Computed values

According to r2SCAN meta-GGA, TaSn2 (Fddd) has a zz component of the Ta electric-field-gradient tensor in its principal axis system of -28.9 ×10²¹ V/m², an asymmetry parameter η of the Ta EFG tensor of 0.10, a magnitude of e²qQ/h at the Ta site of 2211 MHz and a highest zero-field quadrupole resonance frequency of the Ta nuclei of 473 MHz.
According to r2SCAN+U+rVV10, ordered Zr0.5Ti0.5Br2 (Cm) has a zz component of the Zr electric-field-gradient tensor in its principal axis system of 2.91 ×10²¹ V/m², an asymmetry parameter η of the Zr EFG tensor of 0.52, a magnitude of e²qQ/h at the Zr site of 12.4 MHz, a highest zero-field quadrupole resonance frequency of the Zr nuclei of 3.54 MHz, a zz component of the Ti electric-field-gradient tensor in its principal axis system of 3.03 ×10²¹ V/m² and an asymmetry parameter η of the Ti EFG tensor of 0.06.
At the r2SCAN meta-GGA level, K4CaUSi4O14 (P-4n2) shows a zz component of the Si electric-field-gradient tensor in its principal axis system of -3.88 ×10²¹ V/m² and an asymmetry parameter η of the Si EFG tensor of 0.53.
At the r2SCAN+rVV10 level, C7H9Cl2GaN (C2/m) shows a zz component of the N electric-field-gradient tensor in its principal axis system of -4.66 ×10²¹ V/m², an asymmetry parameter η of the N EFG tensor of 0.01, a magnitude of e²qQ/h at the N site of 2.30 MHz, a highest zero-field quadrupole resonance frequency of the N nuclei of 1.73 MHz, a zz component of the Ga electric-field-gradient tensor in its principal axis system of -9.98 ×10²¹ V/m² and an asymmetry parameter η of the Ga EFG tensor of 0.20.
According to r2SCAN meta-GGA, Rb2TaPd3S6 (Fmmm) has a zz component of the Ta electric-field-gradient tensor in its principal axis system of -26.3 ×10²¹ V/m², an asymmetry parameter η of the Ta EFG tensor of 0.01, a magnitude of e²qQ/h at the Ta site of 2015 MHz and a highest zero-field quadrupole resonance frequency of the Ta nuclei of 432 MHz.
According to r2SCAN+rVV10, Ag2CuBr2Cl (Cmc2_1) has a zz component of the Br electric-field-gradient tensor in its principal axis system of -13.3 ×10²¹ V/m², an asymmetry parameter η of the Br EFG tensor of 0.44, a magnitude of e²qQ/h at the Br site of 99.2 MHz, a highest zero-field quadrupole resonance frequency of the Br nuclei of 51.2 MHz, a zz component of the Cl electric-field-gradient tensor in its principal axis system of 4.75 ×10²¹ V/m² and an asymmetry parameter η of the Cl EFG tensor of 0.44.
At the r2SCAN+rVV10 level, Cs3Cu3As2 (R-3m) shows a zz component of the Cu electric-field-gradient tensor in its principal axis system of -9.55 ×10²¹ V/m², an asymmetry parameter η of the Cu EFG tensor of 0.11, a magnitude of e²qQ/h at the Cu site of 50.8 MHz, a highest zero-field quadrupole resonance frequency of the Cu nuclei of 25.5 MHz, a zz component of the As electric-field-gradient tensor in its principal axis system of 0.53 ×10²¹ V/m² and an asymmetry parameter η of the As EFG tensor of 0.00.
According to r2SCAN meta-GGA, CsCaScF6 (Imma) has a zz component of the Cs electric-field-gradient tensor in its principal axis system of -1.54 ×10²¹ V/m², an asymmetry parameter η of the Cs EFG tensor of 0.14, a magnitude of e²qQ/h at the Cs site of 0.128 MHz, a highest zero-field quadrupole resonance frequency of the Cs nuclei of 0.027 MHz, a zz component of the Ca electric-field-gradient tensor in its principal axis system of 2.77 ×10²¹ V/m² and an asymmetry parameter η of the Ca EFG tensor of 0.61.
At the r2SCAN+rVV10 level, KSrPSe4 (P2_1/m) shows a zz component of the K electric-field-gradient tensor in its principal axis system of 0.93 ×10²¹ V/m², an asymmetry parameter η of the K EFG tensor of 0.95, a magnitude of e²qQ/h at the K site of 1.36 MHz, a highest zero-field quadrupole resonance frequency of the K nuclei of 0.778 MHz, a zz component of the Sr electric-field-gradient tensor in its principal axis system of -3.18 ×10²¹ V/m² and an asymmetry parameter η of the Sr EFG tensor of 0.63.
At the r2SCAN meta-GGA level, Ca4AuIn (C2/c) shows a zz component of the In electric-field-gradient tensor in its principal axis system of 11.8 ×10²¹ V/m², an asymmetry parameter η of the In EFG tensor of 0.08, a magnitude of e²qQ/h at the In site of 220 MHz and a highest zero-field quadrupole resonance frequency of the In nuclei of 36.7 MHz.
At the r2SCAN meta-GGA level, MnFe6Ga (P-6m2) shows a zz component of the Mn electric-field-gradient tensor in its principal axis system of 0.52 ×10²¹ V/m², an asymmetry parameter η of the Mn EFG tensor of 0.00, a magnitude of e²qQ/h at the Mn site of 4.16 MHz, a highest zero-field quadrupole resonance frequency of the Mn nuclei of 1.25 MHz and a zz component of the Ga electric-field-gradient tensor in its principal axis system of -0.03 ×10²¹ V/m².
At the r2SCAN+rVV10 level, SO2Cl2 (Fdd2) shows a zz component of the S electric-field-gradient tensor in its principal axis system of -7.11 ×10²¹ V/m², an asymmetry parameter η of the S EFG tensor of 0.43, a magnitude of e²qQ/h at the S site of 11.9 MHz, a highest zero-field quadrupole resonance frequency of the S nuclei of 6.15 MHz, a zz component of the Cl electric-field-gradient tensor in its principal axis system of 37.9 ×10²¹ V/m² and an asymmetry parameter η of the Cl EFG tensor of 0.08.
According to r2SCAN meta-GGA, Y2Ti2Fe15 (R-3m) has a zz component of the Y electric-field-gradient tensor in its principal axis system of 4.72 ×10²¹ V/m², an asymmetry parameter η of the Y EFG tensor of 0.00, a zz component of the Ti electric-field-gradient tensor in its principal axis system of 4.06 ×10²¹ V/m², an asymmetry parameter η of the Ti EFG tensor of 0.00, a magnitude of e²qQ/h at the Ti site of 24.2 MHz and a highest zero-field quadrupole resonance frequency of the Ti nuclei of 5.19 MHz.
At the r2SCAN meta-GGA level, YZr5Zn6 (Immm) shows a zz component of the Y electric-field-gradient tensor in its principal axis system of 0.82 ×10²¹ V/m² and an asymmetry parameter η of the Y EFG tensor of 0.89.
According to r2SCAN+rVV10, MnNbTe5 (Cmcm) has a zz component of the Mn electric-field-gradient tensor in its principal axis system of -1.42 ×10²¹ V/m², an asymmetry parameter η of the Mn EFG tensor of 0.69, a magnitude of e²qQ/h at the Mn site of 11.3 MHz, a highest zero-field quadrupole resonance frequency of the Mn nuclei of 3.15 MHz, a zz component of the Nb electric-field-gradient tensor in its principal axis system of 1.60 ×10²¹ V/m² and an asymmetry parameter η of the Nb EFG tensor of 0.40.
According to r2SCAN meta-GGA, CaPd2SbH (Cmcm) has a zz component of the H electric-field-gradient tensor in its principal axis system of 0.99 ×10²¹ V/m², an asymmetry parameter η of the H EFG tensor of 0.01, a magnitude of e²qQ/h at the H site of 0.069 MHz and a highest zero-field quadrupole resonance frequency of the H nuclei of 0.052 MHz.